| compound | case | theory | remark | core-level C 1s binding-energy shift (relative to C bonded to H, N and 2 C in gaseous SiH3(NiPr2)) [eV] | initial-state part of the C 1s shift (relative to C bonded to H, N and 2 C in gaseous SiH3(NiPr2)) [eV] | final-state (screening) part of the C 1s shift (relative to C bonded to H, N and 2 C in gaseous SiH3(NiPr2)) [eV] |
|---|---|---|---|---|---|---|
| amorphous SiO₂ with a surface OH density of 4.1 nm⁻² | C atom (in a molecule with no bond to the surface; bonded to H, N and 2 C; one of 2 alike) of intact adsorbed SiH3(NiPr2), surface coverage 0.69 nm⁻² | r²SCAN ΔSCF on r²SCAN+rVV10 geometries | not checked against measurements; one small patch, and a learned potential made the glass; the surface is metastable, as it has a lower form; at best metastable, as a reacted form is lower | 0.18 | 0.85 | -0.67 |